Calculated properties

[DFT (LDA)] Ga₄PAsBiSb in Cm, 1 + 1 superlattice: electronic density of states near the Fermi level (within about 0.4 eV) = 0.097 states/eV per atom
[r2SCAN+rVV10] SnZrSe₂S₂ in Cm, 1 + 1 superlattice: electronic density of states near the Fermi level (within about 0.4 eV) = 0.116 states/eV per atom
[DFT-PBEsol] Zr2TaTiSi4 in Pm, 2 + 2 superlattice: electronic density of states near the Fermi level (within about 0.4 eV) = 0.399 states/eV per atom
[DFT-PBE] eta-Sn₄Au in Ccce: electronic density of states near the Fermi level (within about 0.4 eV) = 0.461 states/eV per atom